First-principles data

Q: What does DFT (LDA) give for an In(Bi) center (site 1 of 2) in Bi₄SnLa₈Te₃ (R3̄m, No. 166) (1 in every 8 substituted) (remark: doubtful: it includes the strain energy of another functional's geometry)?
A: The substitution energy is 1.5 eV.

Task: estimate the DFT (LDA) result for S substituting for N (site 4 of 4) in YSc6N7 (Immm) (1 in 14) (remark: doubtful: it includes the strain energy of another functional's geometry).
Answer: substitution energy 0.8 eV

Task: estimate the OFR2 result for a Zn(Au) center (site 1 of 3) in AlAu₃Y₄ (Pmm2, No. 25) (1 in every 12 substituted) (remark: doubtful: it includes the strain energy of another functional's geometry).
Answer: substitution energy 1.1 eV

Task: estimate the DFT-PBEsol result for a Co(Pt) center in PtSrBa (F4̄3m, No. 216) (1 in every 8 substituted).
Answer: substitution energy 3.1 eV

Q: What does WC give for a Sb(Ge) center in KGeH₃ (Pm, No. 6) (1 in every 6 substituted) (remark: doubtful: it includes the strain energy of another functional's geometry)?
A: The substitution energy is 1.9 eV.

Q: What does DFT-PBEsol give for a Li(Mg) center in Ni₄CeMg (F4̄3m, No. 216) (1 in every 8 substituted)?
A: The substitution energy is 0.3 eV.

Task: estimate the DFT-PBEsol result for a Zn(Cu) center (8-fold site) in Ga₂Cu₃Y (Cmmm, No. 65) (1 in every 18 substituted).
Answer: substitution energy -0.1 eV

Task: estimate the r2SCAN+SOC result for a Cu(Zn) center in Sn₂Zn (Fm3̄m, No. 225) (1 in every 8 substituted).
Answer: substitution energy -0.2 eV

Task: estimate the DFT-r2SCAN result for Sb substituting for Cu in LaCuO3 (R-3c) (1 in 8) (remark: doubtful).
Answer: substitution energy -3.1 eV

Task: estimate the DFT-r2SCAN result for a Zr(Nb) center (site 3 of 3) in Nb₅Ta₇ (Cmmm, No. 65) (1 in every 10 substituted).
Answer: substitution energy 0.5 eV

Task: estimate the DFT-HSE06 result for a Ge(Ga) center in Ga₂PdPtCa (I4̄m2, No. 119) (1 in every 10 substituted) (remark: doubtful: it includes the strain energy of another functional's geometry).
Answer: substitution energy 0.1 eV

Task: estimate the MACE-MPA-0+D3(BJ) (machine-learned potential) result for an I(Se) center (site 2 of 2) in ZrSe₂ (P6₃/mmc, No. 194) (1 in every 24 substituted).
Answer: substitution energy -0.5 eV